- the gas-phase protolysis GaH(CH3)2 + H2 → GaH2(CH3) + CH4: ωB97M-V//ωB97X-D3(BJ) κ_Eckart (highest TS, 100 °C) 7.2, κ_Eckart (highest TS, 200 °C) 2.9, κ_Eckart (highest TS, 300 °C) 2, κ_Eckart (highest TS, 400 °C) 1.6
- exchange reaction Al(CH3)2Cl(g) + SiF4(g) → Al(CH3)ClF(g) + SiF3CH3(g): ωB97M-V//ωB97X-D3(BJ) κ_Eckart (highest TS, 100 °C) 1, κ_Eckart (highest TS, 200 °C) 1, κ_Eckart (highest TS, 300 °C) 1, κ_Eckart (highest TS, 400 °C) 1
- gas-phase ligand exchange Rh(C2H4)2(acac) + SiH2Cl2 → Rh(C2H4)2Cl + SiH2ClOC(CH3)(CHC(CH3)(O)), acac: acetylacetonate: ωB97M-V//ωB97X-D3(BJ) κ_Eckart (highest TS, 100 °C) 1, κ_Eckart (highest TS, 200 °C) 1, κ_Eckart (highest TS, 300 °C) 1, κ_Eckart (highest TS, 400 °C) 1
- the gas-phase protolysis SiHCl2NH2 + NH3 → SiCl2(NH2)2 + H2: ωB97M-V//ωB97X-D3(BJ) κ_Eckart (highest TS, 100 °C) 6.6, κ_Eckart (highest TS, 200 °C) 2.8, κ_Eckart (highest TS, 300 °C) 1.9, κ_Eckart (highest TS, 400 °C) 1.6
- the gas-phase ligand exchange SiH2I2 + AlI3 → SiHI3 + AlHI2: ωB97M-V//ωB97X-D3(BJ) κ_Eckart (highest TS, 100 °C) 1, κ_Eckart (highest TS, 200 °C) 1, κ_Eckart (highest TS, 300 °C) 1, κ_Eckart (highest TS, 400 °C) 1